Within r²SCAN, a Ne interstitial (Ne_i) in V3C2 (Cmcm) is found to have a net spin moment change of the simulation cell after inserting one neon atom of 0.00 Bohr magnetons.